## Ca2SeTe [R3m]
PBEsol results
remark: without LO-TO splitting
top zone-centre optical mode: 222 cm-1

## Cu3Co3Mg2C2 [No. 115]
WC results
density of states N(E) averaged over approximately E_F ± 0.2 eV: 0.590 states/eV per atom

## Si5C3Ge2 [No. 44]
r2SCAN results
length of lattice vector a: 3.325 Å
cell parameter along the b axis: 17.01 Å
c-axis length: 4.910 Å
theoretical density: 3.847 g cm⁻³
mean nearest-neighbour distance: 2.012 Å
shortest center-to-vertex distance in the Ge coordination polyhedron: 2.296 Å

## GeTi2O6 [No. 21]
rigid-ion Morse (force field) results
lowest q = 0 optical phonon frequency ν_opt (minus sign if imaginary): 13.17 cm-1